{"compound": "Sb2SeTe2", "system": "atomically thin sheet", "method": "DFT (PBEsol)", "electron affinity [eV]": 4.4}
{"compound": "BaSrHf2O6", "space_group": "Imm2", "system": "+3.38% shear strain between [100] and [010]", "method": "DFT (r2SCAN)", "remark": "doubtful", "hole mass (harmonic mean over directions) [m_e]": 2.365}
{"compound": "fcc platinum", "method": "DFT (PBE)", "density of states within about 0.2 eV of the Fermi level [states/eV per atom]": 1.865, "mean Fermi velocity [10⁵ m/s]": 4.139}
{"compound": "hexagonal yttrium oxysulfide", "space_group": "P-3m1", "system": "(11-20) in-plane biaxial strain of +2%", "method": "DFT (PBE)", "hole mass (harmonic mean over directions) [m_e]": 0.919, "energy relative to the unstrained cell [meV/atom]": 8.161, "mean in-plane stress, positive in tension [GPa]": 3.981}
{"compound": "PbZn2N2", "space_group": "P-3m1", "method": "PET-OMAD-S (machine-learned potential)", "lowest optical phonon at the zone centre (negative if imaginary) [cm⁻¹]": -88.19}
{"compound": "WMo4As3P2", "space_group": "Cm", "method": "SevenNet-0 (machine-learned potential)", "volume [Å³ per atom]": 16}
{"compound": "LaPdIn2", "space_group": "Cmmm", "system": "in the LaNiIn2 lattice", "method": "revPBE", "calculated band gap [eV]": 0.0}
{"compound": "Al3InP4", "space_group": "Amm2", "system": "uniaxial [100] strain of +1.5%", "method": "DFT (PBE)", "volume [Å³ per atom]": 22}
{"compound": "Na2H2OTe", "space_group": "Pm", "method": "GW (G0W0@PBEsol)", "calculated smallest direct gap [eV]": 3.436}
{"compound": "Ag2Pb", "space_group": "P6/mmm", "method": "MACE-MPA-0 (machine-learned potential)", "volume [Å³ per atom]": 23}
{"compound": "Hf2Ti3CN4", "space_group": "R-3m", "method": "rSCAN", "calculated band gap [eV]": 0.0}
{"compound": "InAlBi2", "space_group": "R-3m", "method": "PET-OMAD-S (machine-learned potential)", "shear modulus (Hill average) [GPa]": 15.98, "Young's modulus (Hill average) [GPa]": 43.09, "elastic constant C11 [GPa]": 72.25, "elastic constant C12 [GPa]": 27.65, "elastic constant C13 [GPa]": 43.10, "elastic constant C33 [GPa]": 54.78}